We ran rev-vdW-DF2 on the reaction 1/2 [RhCl(PF3)2]2(g) + 4/3 AlH3(N(CH3)3)(g) → RhAl(s) + 1/3 AlCl3(g) + 4/3 N(CH3)3(g) + 2 PF3(g) + 2 H2(g) (remark: this method missed its lab check, putting depositions too far uphill) and found that its electronic reaction energy is -2.06 eV, its reaction free energy with each gas at 1 bar (200 °C) is -4.80 eV, its reaction free energy with each gas at 1 bar (300 °C) is -5.32 eV and its reaction free energy with each gas at 1 bar (400 °C) is -5.84 eV.